Simulation summary

MACE-MPA-0 (machine-learned potential) gives BaIrGeO6 in P312 (remark: not the ground state) a modulus of rigidity (Hill average) of 30.79 GPa, a polycrystalline Young's modulus (Hill) of 82.55 GPa, a single-crystal elastic constant C11 of 156.7 GPa, a single-crystal elastic constant C12 of 83.48 GPa, a single-crystal elastic constant C13 of 53.97 GPa and a single-crystal elastic constant C33 of 107.2 GPa.
PBEsol gives Th2NBiO in I-4m2, no. 119 a modulus of rigidity (Hill average) of 49.31 GPa, a polycrystalline Young's modulus (Hill) of 127.3 GPa, a single-crystal elastic constant C11 of 210.3 GPa, a single-crystal elastic constant C12 of 54.31 GPa, a single-crystal elastic constant C13 of 61.94 GPa and a single-crystal elastic constant C33 of 146.1 GPa.
MACE-MPA-0 (machine-learned potential) predicts that ordered SrPbSTe0.75Se0.25 in R3m, no. 160 has a modulus of rigidity (Hill average) of 21.81 GPa, a polycrystalline Young's modulus (Hill) of 54.72 GPa, a single-crystal elastic constant C11 of 65.64 GPa, a single-crystal elastic constant C12 of 20.87 GPa, a single-crystal elastic constant C13 of 26.12 GPa and a single-crystal elastic constant C33 of 56.92 GPa.
r2SCAN gives Li3Nb2VCo3Al3 in Cc, no. 9 a modulus of rigidity (Hill average) of 89.45 GPa, a polycrystalline Young's modulus (Hill) of 220.4 GPa, a Hill-averaged Poisson ratio of 0.232, a v_L (polycrystal) of 6.820 km/s, a transverse wave speed c_T in a polycrystalline solid of 4.028 km/s and a Θ_D (elastic) of 566.0 K.
PET-OMat-S (machine-learned potential) gives Ta2CoSi2 in Immm, no. 71 a modulus of rigidity (Hill average) of 131.5 GPa, a polycrystalline Young's modulus (Hill) of 329.1 GPa, a Hill-averaged Poisson ratio of 0.251, a v_L (polycrystal) of 5.933 km/s, a transverse wave speed c_T in a polycrystalline solid of 3.421 km/s and a Θ_D (elastic) of 468.2 K.
MACE-MPA-0 (machine-learned potential) gives Lu6Zn5Si in Cmmm a modulus of rigidity (Hill average) of 28.99 GPa, a polycrystalline Young's modulus (Hill) of 75.68 GPa, a highest Γ-point phonon frequency of the simulation cell of 223.7 cm⁻¹, a Hill-averaged Poisson ratio of 0.305, a v_L (polycrystal) of 3.336 km/s and a transverse wave speed c_T in a polycrystalline solid of 1.766 km/s.
MACE-MPA-0 (machine-learned potential) predicts that Sc5Co4Sn in P4/mmm, no. 123 has a modulus of rigidity (Hill average) of 44.92 GPa, a polycrystalline Young's modulus (Hill) of 116.9 GPa, a single-crystal elastic constant C11 of 197.0 GPa, a single-crystal elastic constant C12 of 49.19 GPa, a single-crystal elastic constant C13 of 65.13 GPa and a single-crystal elastic constant C33 of 136.8 GPa.
SevenNet-0 (machine-learned potential) predicts that Ca4BiSb3O14 in C2/m has a modulus of rigidity (Hill average) of 71.72 GPa, a polycrystalline Young's modulus (Hill) of 180.9 GPa, a highest Γ-point phonon frequency of the simulation cell of 741.4 cm⁻¹, an E_mix (ref. Ca2Bi2O7 and Ca2Sb2O7, both Imma) of 13.75 meV per atom, a Hill-averaged Poisson ratio of 0.261 and a v_L (polycrystal) of 6.454 km/s.
MACE-MPA-0 (machine-learned potential) gives ordered HgSe0.125S0.375Te0.5 in C2, no. 5 a modulus of rigidity (Hill average) of 13.14 GPa, a polycrystalline Young's modulus (Hill) of 35.19 GPa, a highest Γ-point phonon frequency of the simulation cell of 214.5 cm⁻¹, an E_mix (ref. Hg2SeTe and Hg2STe, both I-42d) of -0.246 meV per atom, a Hill-averaged Poisson ratio of 0.339 and a v_L (polycrystal) of 2.716 km/s.
MACE-MPA-0 (machine-learned potential) predicts that MgAc2O4 in I4/mmm, no. 139 has a modulus of rigidity (Hill average) of 72.84 GPa, a polycrystalline Young's modulus (Hill) of 182.7 GPa, a single-crystal elastic constant C11 of 229.8 GPa, a single-crystal elastic constant C12 of 53.81 GPa, a single-crystal elastic constant C13 of 82.14 GPa and a single-crystal elastic constant C33 of 221.0 GPa.
SevenNet-l3i5 (machine-learned potential) predicts that TlSbTe2 in C2/m has a modulus of rigidity (Hill average) of 12.05 GPa, a polycrystalline Young's modulus (Hill) of 31.61 GPa, a single-crystal elastic constant C11 of 49.81 GPa, a single-crystal elastic constant C12 of 19.18 GPa, a single-crystal elastic constant C13 of 22.03 GPa and a single-crystal elastic constant C33 of 31.48 GPa.
r2SCAN gives CoCu3Al5 in I-4m2, no. 119 (remark: doubtful) a modulus of rigidity (Hill average) of 39.36 GPa, a polycrystalline Young's modulus (Hill) of 104.9 GPa, a single-crystal elastic constant C11 of 151.5 GPa, a single-crystal elastic constant C12 of 83.19 GPa, a single-crystal elastic constant C13 of 80.32 GPa and a single-crystal elastic constant C33 of 150.6 GPa.
PBEsol predicts that Sc3In2AlN6 in P2/m, no. 10 has a modulus of rigidity (Hill average) of 134.9 GPa, a polycrystalline Young's modulus (Hill) of 331.4 GPa and a Hill-averaged Poisson ratio of 0.229.
PET-OMAD-S (machine-learned potential) gives NbRuAl2 in P4/mmm, no. 123 a modulus of rigidity (Hill average) of 90.22 GPa, a polycrystalline Young's modulus (Hill) of 228.9 GPa, a single-crystal elastic constant C11 of 280.9 GPa, a single-crystal elastic constant C12 of 108.5 GPa, a single-crystal elastic constant C13 of 113.9 GPa and a single-crystal elastic constant C33 of 251.3 GPa.
PET-OMat-S (machine-learned potential) gives Sc3Ga4AlAs8 in Pm, no. 6 a modulus of rigidity (Hill average) of 15.91 GPa, a polycrystalline Young's modulus (Hill) of 43.57 GPa, a highest Γ-point phonon frequency of the simulation cell of 337.1 cm⁻¹, a Hill-averaged Poisson ratio of 0.369, a v_L (polycrystal) of 4.285 km/s and a transverse wave speed c_T in a polycrystalline solid of 1.950 km/s.
SevenNet-l3i5 (machine-learned potential) gives YIn3Ir4O14 in R-3m, no. 166 a modulus of rigidity (Hill average) of 79.14 GPa, a polycrystalline Young's modulus (Hill) of 207.9 GPa, a highest Γ-point phonon frequency of the simulation cell of 681.3 cm⁻¹, an E_mix (ref. Y2Ir2O7 and In2Ir2O7, both Fd-3m) of 3.372 meV per atom, a Hill-averaged Poisson ratio of 0.314 and a v_L (polycrystal) of 5.673 km/s.
SevenNet-l3i5 (machine-learned potential) gives YGaCu2O4 in Imm2, no. 44 a modulus of rigidity (Hill average) of 41.05 GPa, a polycrystalline Young's modulus (Hill) of 111.2 GPa, a highest Γ-point phonon frequency of the simulation cell of 707.5 cm⁻¹, an E_mix (ref. YCuO2 and GaCuO2, both P63/mmc) of 68.43 meV per atom, a Hill-averaged Poisson ratio of 0.354 and a v_L (polycrystal) of 5.809 km/s.
PET-OMat-S (machine-learned potential) predicts that ThTlTe2Br in P21/m has a modulus of rigidity (Hill average) of 7.16 GPa, a polycrystalline Young's modulus (Hill) of 18.59 GPa, a Hill-averaged Poisson ratio of 0.297, a v_L (polycrystal) of 1.999 km/s, a transverse wave speed c_T in a polycrystalline solid of 1.074 km/s and a Θ_D (elastic) of 103.3 K.
PET-OMAD-S (machine-learned potential) predicts that ordered W0.6Mo0.4Ge0.4Si1.6 in C2/m, no. 12 has a modulus of rigidity (Hill average) of 158.7 GPa, a polycrystalline Young's modulus (Hill) of 378.1 GPa, a Hill-averaged Poisson ratio of 0.192, a v_L (polycrystal) of 6.785 km/s, a transverse wave speed c_T in a polycrystalline solid of 4.191 km/s and a Θ_D (elastic) of 575.9 K.
PET-OMat-S (machine-learned potential) gives Ti2WNi in Cmmm, no. 65 a modulus of rigidity (Hill average) of 52.06 GPa, a polycrystalline Young's modulus (Hill) of 141.2 GPa, a Hill-averaged Poisson ratio of 0.356, a v_L (polycrystal) of 4.970 km/s, a transverse wave speed c_T in a polycrystalline solid of 2.348 km/s and a Θ_D (elastic) of 319.9 K.
PET-OMAD-S+D3(BJ) (machine-learned potential) predicts that SnSbSe3 in R-3, no. 148 has a modulus of rigidity (Hill average) of 15.92 GPa, a polycrystalline Young's modulus (Hill) of 42.01 GPa, a single-crystal elastic constant C11 of 66.93 GPa, a single-crystal elastic constant C12 of 26.39 GPa, a single-crystal elastic constant C13 of 27.40 GPa and a single-crystal elastic constant C33 of 54.95 GPa.
SevenNet-l3i5 (machine-learned potential) gives Sr2CuO2ClI in I4mm, no. 107 a modulus of rigidity (Hill average) of 13.23 GPa, a polycrystalline Young's modulus (Hill) of 33.37 GPa, a single-crystal elastic constant C11 of 97.48 GPa, a single-crystal elastic constant C12 of 41.87 GPa, a single-crystal elastic constant C13 of 6.99 GPa and a single-crystal elastic constant C33 of 11.50 GPa.
PBEsol gives CsRbScAgF6 in R3, no. 146 a modulus of rigidity (Hill average) of 12.15 GPa, a polycrystalline Young's modulus (Hill) of 33.66 GPa, a highest Γ-point phonon frequency of the simulation cell of 513.4 cm⁻¹, a Hill-averaged Poisson ratio of 0.385, a v_L (polycrystal) of 3.746 km/s and a transverse wave speed c_T in a polycrystalline solid of 1.618 km/s.
MACE-MPA-0 (machine-learned potential) predicts that Co6Si3Ge in Cm has a modulus of rigidity (Hill average) of 79.80 GPa, a polycrystalline Young's modulus (Hill) of 210.9 GPa, a highest Γ-point phonon frequency of the simulation cell of 377.2 cm⁻¹, an E_mix (ref. Co3Si2 and Co3Ge2, both P-3m1) of 5.640 meV per atom, a Hill-averaged Poisson ratio of 0.321 and a v_L (polycrystal) of 6.529 km/s.
EAM (force field) predicts that Ni3Fe3Cu2 in Cmmm, no. 65 has a modulus of rigidity (Hill average) of 54.76 GPa, a polycrystalline Young's modulus (Hill) of 144.5 GPa, a highest Γ-point phonon frequency of the simulation cell of 293.6 cm⁻¹, a Hill-averaged Poisson ratio of 0.319, a v_L (polycrystal) of 4.926 km/s and a transverse wave speed c_T in a polycrystalline solid of 2.539 km/s.
PET-OMat-S (machine-learned potential) gives LaYNiCu in F-43m, no. 216 a modulus of rigidity (Hill average) of 22.57 GPa, a polycrystalline Young's modulus (Hill) of 60.91 GPa, a single-crystal elastic constant C11 of 102.6 GPa, a single-crystal elastic constant C12 of 49.64 GPa, a single-crystal elastic constant C44 of 20.29 GPa and a Hill-averaged Poisson ratio of 0.349.
PET-OMAD-S (machine-learned potential) predicts that Hf2CuGa2 in P4/mbm has a modulus of rigidity (Hill average) of 81.25 GPa, a polycrystalline Young's modulus (Hill) of 198.9 GPa, a single-crystal elastic constant C11 of 203.7 GPa, a single-crystal elastic constant C12 of 64.09 GPa, a single-crystal elastic constant C13 of 86.71 GPa and a single-crystal elastic constant C33 of 200.9 GPa.
MACE-MPA-0 (machine-learned potential) gives RuCo2Ni2Al5 in Cm a modulus of rigidity (Hill average) of 84.79 GPa, a polycrystalline Young's modulus (Hill) of 220.1 GPa, a Hill-averaged Poisson ratio of 0.298, a v_L (polycrystal) of 6.780 km/s, a transverse wave speed c_T in a polycrystalline solid of 3.639 km/s and a Θ_D (elastic) of 525.2 K.
PET-OMat-S (machine-learned potential) predicts that ordered In0.25Al0.5Ga0.25As0.5Sb0.5 in Cm, no. 8 has a modulus of rigidity (Hill average) of 28.21 GPa, a polycrystalline Young's modulus (Hill) of 71.32 GPa, a highest Γ-point phonon frequency of the simulation cell of 317.4 cm⁻¹, an E_mix (ref. InAl3As2Sb2 and InGa3As2Sb2, both Cm) of -7.857 meV per atom, a Hill-averaged Poisson ratio of 0.264 and a Vickers hardness (empirical model) of 4.260 GPa.
SevenNet-l3i5 (machine-learned potential) gives MoAl in P4/nmm, no. 129 a modulus of rigidity (Hill average) of 48.00 GPa, a polycrystalline Young's modulus (Hill) of 130.9 GPa, a single-crystal elastic constant C11 of 213.4 GPa, a single-crystal elastic constant C12 of 156.6 GPa, a single-crystal elastic constant C13 of 126.9 GPa and a single-crystal elastic constant C33 of 195.9 GPa.
SevenNet-0 (machine-learned potential) predicts that Mg3Y4Ru2 in P2/m, no. 10 has a modulus of rigidity (Hill average) of 14.95 GPa, a polycrystalline Young's modulus (Hill) of 40.97 GPa, a Hill-averaged Poisson ratio of 0.370, a v_L (polycrystal) of 4.012 km/s, a transverse wave speed c_T in a polycrystalline solid of 1.820 km/s and a Θ_D (elastic) of 206.8 K.
SevenNet-0 (machine-learned potential) gives Ge4SnSiN8 in R3m a modulus of rigidity (Hill average) of 116.2 GPa, a polycrystalline Young's modulus (Hill) of 295.5 GPa, a single-crystal elastic constant C11 of 391.1 GPa, a single-crystal elastic constant C12 of 145.0 GPa, a single-crystal elastic constant C13 of 115.3 GPa and a single-crystal elastic constant C33 of 409.2 GPa.